Computed values

Compound, Symmetry, System, Method, Result
CoSi2, Fm-3m, "fluorite-type structure, under a constant hydrostatic pressure of 4 GPa, in shear on (001) along [110], other stresses relaxed, stress and strain counted from the hydrostatic state", r²SCAN, interatomic distance of the Si-Si neighbours stretched most by the load at 0% strain in shear 2.639 Å; interatomic distance of the Si-Si neighbours stretched most by the load at 1.4% strain in shear 2.656 Å; interatomic distance of the Si-Si neighbours stretched most by the load at 3.5% strain in shear 2.681 Å; interatomic distance of the Si-Si neighbours stretched most by the load at 7% strain in shear 2.728 Å; interatomic distance of the Si-Si neighbours stretched most by the load at 10.5% strain in shear 2.784 Å
Si, Fd-3m, "ordered alloy with As on 1 of 8 Si sites, neutral Si7As cell of symmetry P-43m, in shear on (111) along [11-2], other stresses relaxed", r²SCAN, interatomic distance of the Si-Si neighbours stretched most by the load at 38.5% strain in shear 2.436 Å; interatomic distance of the Si-Si neighbours stretched most by the load at 42% strain in shear 2.449 Å; interatomic distance of the Si-Si neighbours stretched most by the load at 45.5% strain in shear 2.456 Å; interatomic distance of the Si-Si neighbours stretched most by the load at 49% strain in shear 2.463 Å; interatomic distance of the Si-Si neighbours stretched most by the load at 52.5% strain in shear 2.520 Å
WSi2, I4/mmm, "C11b, tension ∥ [100] plus a constant hydrostatic stress σh = 2 GPa (tensile), other σij relaxed, σ and ε referenced to the state under σh alone", r²SCAN, "d(Si–Si) (most elongated Si–Si bond, tensile strain ε = 0%) 2.637 Å; d(Si–Si) (most elongated Si–Si bond, tensile strain ε = 1%) 2.645 Å; d(Si–Si) (most elongated Si–Si bond, tensile strain ε = 2.5%) 2.656 Å; d(Si–Si) (most elongated Si–Si bond, tensile strain ε = 5%) 2.676 Å; d(Si–Si) (most elongated Si–Si bond, tensile strain ε = 7.5%) 2.698 Å; d(Si–Si) (most elongated Si–Si bond, tensile strain ε = 10%) 2.720 Å"